- AlN (aluminum nitride), defect pair of B at the Al position and Li at the Al position, charge 0, spin 1, about C1 symmetry, nucleus: Al with 4 N at 1.87 to 1.96 Å, 1.96 Å from the atom with the most spin: HSE06 (remark: the isotropic part lacks core polarization) isotropic ²⁷Al hyperfine coupling a -12.5 MHz, axial ²⁷Al hyperfine coupling b (A∥ = a + 2b) 0.42 MHz
- aqueous reaction Si(OH)₃-NH₂ + HF₂⁻ (Si–N scission, SiN_x cluster model), no additional explicit waters, 1 M etchant, associative pathway: LC-ωPBE-D3(BJ)/SMD//B3LYP-D4 (remark: this method missed its lab check; the change with temperature is unreliable; with so few waters the barrier may be far off; ωB97M-V's Si-N barriers are far below those from measured etch rates) log10 of the Eyring rate per bond in s⁻¹ (80 °C, 1 mol/L of etchant) 3.1
- aqueous conversion of [Ru(C2H3O2)2(OH)(H2O)3] (octahedral, doublet, ligand bound by 2 carboxyl O) to [Ru(C2H3O2)2(OH)(H2O)2] (octahedral, doublet, ligand bound by 3 carboxyl O), balanced by liquid water; ligand, in any protonation state: acetate: ωB97M-V/SMD//B3LYP-D4 with no outer waters (remark: not checked against measurements) standard Gibbs energy change at 25 °C 17.5 kJ/mol
- splitting of an adsorbed CHCHCHCHCHCH molecule into 2 CHCHCH adspecies on Ir(100): optB88-vdW//rev-vdW-DF2 (remark: the same calculation in rev-vdW-DF2 missed its lab check) activation barrier from the adsorbed reactant 1.31 eV
- dissociation of Mo(NH₂)(CO)₄* into Mo(CO)₄* and NH₂* on Mo/N-terminated β-Mo₂N(001): harmonic transition-state theory on r²SCAN+rVV10//rev-vdW-DF2 (remark: the same calculation in rev-vdW-DF2 missed its lab check on barriers; a ligand is bound by another atom than usual) log10 of the forward rate constant in s⁻¹ (200 °C) 4.3, log10 of the forward rate constant in s⁻¹ (300 °C) 5.9, log10 of the forward rate constant in s⁻¹ (400 °C) 7.1
- gaseous Cd2(C12H28NP2Se2)2(Me)2 in the saturated vapor over solid Cd2(C12H28NP2Se2)2(Me)2 (C12H28NP2Se2 has SMILES CC(C)P(=[Se])(N=P([Se-])(C(C)C)C(C)C)C(C)C), 1 formula unit per primitive cell of the P1̄ molecular crystal: r²SCAN-D4//rev-vdW-DF2 (remark: the same calculation in rev-vdW-DF2 missed its lab check on differences between like compounds; melting and decomposition are ignored; this method overstates metal-organics' vapor pressures, on average over tenfold) mole fraction (at the temperature where the vapor pressure is 1 Torr) 4.3e-07
- initially clean Mo(100) surface with N at a coverage of 1.3 × 10¹⁴ cm⁻², recoil ejection of MoN from the surface, outward-normal kick to the whole MoN group incl. shared ligands, 9 Mo-Mo and 4 N-Mo bonds to the surface, Mo 0.60 Å below the highest atom, 0.79 nm² cell, 0 K, single trajectory at 8.047 eV recoil: r²SCAN molecular dynamics gain in potential energy (at 15.04 fs) 1.51 eV, gain in potential energy (at 30.85 fs) 2.63 eV, gain in potential energy (at 53.29 fs) 3.78 eV, gain in potential energy (at 75.75 fs) 4.69 eV, gain in potential energy (at 101.01 fs) 6.09 eV, gain in potential energy (at 145.92 fs) 6.19 eV
- gaseous Mn(CF3)(CO)5, name: pentacarbonyl(trifluoromethyl)manganese: r²SCAN-D4//ωB97X-D3(BJ) (remark: not checked against measurements; the double hybrid and the other functionals disagree) vertical ionization energy 9.42 eV, adiabatic ionization energy 9.20 eV
- H₂_ads + O_ads -> OH_ads + H_ads on Mo₅Si₃(110) (Si-terminated): rev-vdW-DF2 (remark: DFT didn't follow the whole path) H-H distance in the transition state (breaking bond) 1.13 Å, H-O distance in the transition state (forming bond) 1.17 Å, magnitude of the transition state's imaginary frequency (rigid slab) 992 cm-1, net Bader charge on the adsorbate in the transition state -1.22 e, zero-point correction to the forward barrier 0.05 eV
- the gas-phase oxidative addition Ru(C6H6) + HF → RuH(C6H6)F: ωB97M-V on a saddle from the learned potential OrbMol-v2 (remark: not checked against measurements; DFT didn't confirm this saddle) transition-state electronic energy relative to the separated reactants (singlet path) 45.3 kJ/mol
- interstitial hydrogen near the interface of SiO₂ with Si₀.₅Ge₀.₅(001) pseudomorphically strained to Si, depth of 1.8 Å in amorphous SiO₂ from interface 1, 1 Si neighbor(s) in charge state +1, 1 Si neighbor(s) in charge state -1: HSE06 (remark: one site in one model) length of the H atom's shortest bond, to Si (charge state +1) 1.492 Å
- amorphous Ta₂O₅ with one added Ge atom, mean of per-cell minimum-energy sites: HSE06 on r²SCAN geometries (remark: not checked against measurements; a learned potential made the glass; a charge between them is left out, as it didn't stay on the guest) transition level above valence band (+4/+2) 2.93 eV